Computed values

* monoclinic hafnium oxide, barium–tantalum defect pair (Ba_Hf–Ta_Hf), charge 0, spin 1/2, about C1 symmetry, nucleus: Ba with 8 O at 2.41 to 3.28 Å, part of the defect, 4.42 Å from the atom with the most spin: r2SCAN on HSE06 geometries (remark: this charge is never the stable one) e²qQ/h of ¹³⁷Ba -119 MHz, local spin population from Voronoi analysis 0.024 electrons